| crystal | space group | functional | computed band gap [eV] |
|---|---|---|---|
| lanthanum lithium aluminum germanide La2Li3AlGe4 | P-4m2 | PBEsol | 0.00 |